{"formula": "Mg₃IrO₆", "sg": "R-3", "case": "+2% biaxial strain in the (0001) plane", "xc": "MACE-MPA-0 (machine-learned potential)", "energy relative to the unstrained cell [meV/atom]": 5.409, "mean in-plane stress, positive in tension [GPa]": 3.788}